Task: estimate the MEAM (force field) result for a (111)-oriented surface of 3C-Ag (16.8 Å thin film).
Answer: surface formation energy 0.83 J/m2
Experimentally, Ag (Fm-3m) has a mean surface energy of 1.14 J/m² (crystal-vapor).